FeSb2O6 (P42/mnm) / r²SCAN / cell volume per atom 11 Å³/atom
Nb2As3 (C2/m), spin-orbit: if heavy / phonons alone in r2SCAN, at 300 K / phonon contribution to the electrical resistivity at 300 K at the r2SCAN level, with any spin-orbit coupling (SOC) correction included 89.99 μΩ·cm / electron mean free path λ at 300 K (r2SCAN, with any SOC correction) 3.6 nm
Ca2PBr (R-3m) / r2SCAN+rVV10 / heat of formation -1.8 eV/atom
Rb2PdO2 (Immm) / TASK / calculated band-gap energy 1.6 eV